DFT results

α-cristobalite SiO2(101) with 4.9 Si-H per nm², reaction HfCp(NMe2)3 → Hf(C5H5)(NMe2)2* + NMe2* (opening one of the surface's Si-O bonds; HfCp(NMe2)3 = (cyclopentadienyl)tris(dimethylamido)hafnium), 1.63 nm² cell by rev-vdW-DF2//r2SCAN+rVV10 (remark: not checked against measurements) => ΔE_rxn (separated reactants → adsorbed products) 0.19 eV
amorphous HfO2 with 6.7 OH per nm², reaction C2H5* + H2O → C2H6O + H* at a full inhibitor layer of iodoethane (bound by EtI → C2H5* + I*; 1.7 per nm²), 1.19 nm² cell, gas at 10 Pa by transition-state theory on ωB97M-V//r2SCAN+rVV10 (remark: r2SCAN+rVV10 missed its lab check on layers' densities and losses; one patch of a glass that a learned potential made) => Arrhenius activation energy of the surface reaction starting from the adsorbed state at 250 °C 2.14 eV, log10 k_fwd (k_fwd in s⁻¹, adsorbed reactant) at 250 °C -8.1, base-10 logarithm of the reverse rate coefficient in s⁻¹ at 250 °C -7.4, log10 of the reaction probability at 250 °C -17.5
clean TiN(100) surface, Mo(CO)6 adsorbed on a full inhibitor layer of 1-octanethiol (bound by OctSH → C8H17S* + ½ H2; 5.6 per nm²), less one molecule per cell,, 1.78 nm² surface unit cell by rev-vdW-DF2//r2SCAN+rVV10 (remark: not checked against measurements; its electronic state is in doubt; the reference layer relaxed to a lower form) => energy of molecular adsorption, with negative values meaning bound -0.44 eV
amorphous Si3N4 with F and NH surface densities of 4.3 and 4.3 nm⁻², respectively, reaction F* + Hf(NEtMe)4 → NEtMe* + HfF(NEtMe)3 (Hf(NEtMe)4 = tetrakis(ethylmethylamido)hafnium), at a gas pressure of 10 Pa, in a 1.16 nm² simulation cell by transition-state theory on HSE06-D3(BJ)//r2SCAN+rVV10 (remark: r2SCAN+rVV10 missed its lab check on sticking probabilities; crowded by its periodic images; its edge-sharing tetrahedra may be unusually reactive; one patch of a glass that a learned potential made; the slab has a lower form; with estimated vibrations) => log10 k_fwd (k_fwd in s⁻¹, adsorbed reactant) at 250 °C 2.9
model native oxide of Mo: a-MoO3, 4.1 OH nm⁻², reaction O-H* + HfCl4 → O-HfCl3* + HCl at a full inhibitor layer of ethanol (bound by EtOH + OH* → C2H5O* + H2O; 3.4 per nm²), 1.46 nm² surface unit cell by ωB97M-V//r2SCAN+rVV10 (remark: not checked against measurements; from a constrained structure, not a true saddle; one patch of a glass that a learned potential made) => ETS relative to the separated reactants -0.45 eV, change in transition-state energy due to the inhibitor (inhibited − uninhibited, most favorable site on each) -0.01 eV
hydroxylated wurtzite ZnO(0001) (5.6 bridging OH/nm²), reaction Hf(NMe2)4 → Hf(NMe2)3* + NMe2* (Hf(NMe2)4 = tetrakis(dimethylamido)hafnium) at a full inhibitor layer of (dimethylamino)trimethylsilane (bound by SiMe3(NMe2) + H* → SiC3H9* + C2H7N; 2.8 per nm²), at a gas pressure of 10 Pa, in a 1.44 nm² simulation cell by transition-state theory on HSE06-D3(BJ)//r2SCAN+rVV10 (remark: not checked against measurements; an unconfirmed saddle; in the adsorbed product the ligand only bridges to the surface; the polar slab has an unscreened field; the product can fall back, so it assumes a further step that takes 1 s; with estimated vibrations) => log10 of the net rate per site in s⁻¹ at 150 °C, for this reaction in the absence of competing ones -30.4, log10 of the net rate per site in s⁻¹ at 250 °C, for this reaction in the absence of competing ones -28.3, log10 of the net rate per site in s⁻¹ at 350 °C, for this reaction in the absence of competing ones -27.1
amorphous WO3 with 4.1 OH per nm² (a model of tungsten's native oxide), carrying the product of O-H* + RuCp2 → O-Ru(C5H5)* + CpH, H2 adsorbed, 1.46 nm² cell by rev-vdW-DF2//r2SCAN+rVV10 (remark: not checked against measurements; one patch of a glass that a learned potential made; the precursor's own reaction is doubtful) => energy of molecular adsorption, with negative values meaning bound -0.08 eV
bare cubic TaN(100), distorted, reaction Hf(OiPr)4 → C12H27HfO4* + H* (by C-H scission, with the H going to the surface's N; Hf(OiPr)4 = tetraisopropoxohafnium), 1.54 nm² cell by optB88-vdW//r2SCAN+rVV10 (remark: not checked against measurements; a structure isn't fully relaxed; its electronic state is in doubt; the ideal slab's distortion is peculiar to this cell) => ΔE_rxn (separated reactants → adsorbed products) -3.58 eV